First-principles data

The (001) surface of clinopyroxene CaZnGe2O6 in C2/c (5.2 Å film) was studied in LDA, where its VBM depth below vacuum equals 6.64 eV.
the (100) orthorhombic francium rubidium bromide Fr4RbBr5 surface in Immm (10.2 Å film) was studied in optPBE-vdW, where its VBM depth below vacuum equals 5.43 eV.
Within r²SCAN, the (001) monoclinic Sr3Si2As4 surface in C2/c (12.4 Å film) is found to have a VBM depth below vacuum of 4.28 eV.
Within r²SCAN, a nanosheet of BiSb3Se4Te2 is found to have a VBM depth below vacuum of 5.81 eV.
the (10-10) wurtzite lithium bromide surface (10.7 Å film) was studied in r2SCAN+rVV10, where its VBM depth below vacuum equals 7.42 eV.
Within HSE06, the (11-20) trigonal GaRbPH surface in P3m1 (3.9 Å film) is found to have a VBM depth below vacuum of 3.85 eV.
Within r2SCAN+D3(BJ), a nanosheet of monoclinic zirconium titanium tin selenide ZrTi2Sn2Se10 in C2/m (2 layers) is found to have a VBM depth below vacuum of 5.88 eV.
Within rev-vdW-DF2, the (010) monoclinic gallium aluminum nitride GaAl2N3 surface in Cc (4.7 Å film) is found to have a VBM depth below vacuum of 5.39 eV.